First-principles data

| Compound | Symmetry | Functional | Remark | Energy of mixing ΔE_mix (reference states: Nb3Mo2CrN6 and Nb3Mo2CrC6, both in space group C2/m) [meV per atom] |
|---|---|---|---|---|
| C5CrMo2NNb3 | Cm, No. 8 | r2SCAN | not the ground state; doubtful: it includes the strain energy of another functional's geometry | -24.02 |